DFT results

When Tl2MoBr5I [I4mm] is calculated with PBEsol+DMFT, the largest long-lived d-shell local moment in the paramagnetic state is 1.925 Bohr magnetons, the largest unscreened (instantaneous) d-shell local moment is 2.384 Bohr magnetons and the QP mass enhancement is 2.998.
We ran r²SCAN on ordered FeCoSi0.25Ge0.75 [P-1] (remark: doubtful: this method may have relaxed the cell to another structure than the given one) and found that its maximum site-projected spin moment is 2.860 Bohr magnetons.
When ordered Ca0.5Sr0.5TiO3 [I-42m] (at 4 GPa) is calculated with GW (G₀W₀@HSE06), the calculated smallest valence-to-conduction band gap at the same k-point is 4.189 eV.
When ordered PbMgS0.5Se1.5 [P3m1] is calculated with HSE06, the formation energy is -0.88 eV per atom.
When MnRh5Cu2 [I4/mmm] (+0.8% biaxial strain in the (100) plane) is calculated with PBEsol+DMFT, the calculated electronic band gap is 0.00 eV.
When NbCoCu4 [F-43m] is calculated with r²SCAN+rVV10, the mean atomic volume is 12.1 A^3/atom.
When CrZn12 [Im-3] (on the lattice of CrAl12) is calculated with HSE06, the calculated electronic band gap is 0.00 eV.
We ran rev-vdW-DF2 on WReS2Te2 [P-3m1] and found that its electronic DOS in a window of about ±0.4 eV centered on the Fermi energy is 0.393 states/eV per atom.